DFT results

Within HSE06, the Ge–Ga complex (GeAl–GaAl) in aluminium nitride (AlN) (charge 0, spin 1/2, about Cs symmetry, nucleus: N with 3 Al at 1.86 to 1.90 Å and 1 Ge at 1.97 Å, 1.97 Å from the atom with the most spin, mean of 2 alike) (remark: this charge is never the stable one) is found to have an isotropic ¹⁴N hfcc of 79.1 MHz, a ¹⁴N anisotropic hyperfine constant b (A∥ = a + 2b) of 6.29 MHz, a ¹⁴N NQCC of 1.44 MHz, an EFG asymmetry parameter η of 0.13, an integrated spin magnetization in the atom's Voronoi volume of 0.146 electrons and a local s-channel spin population (PAW-sphere projection) of 0.026 electrons.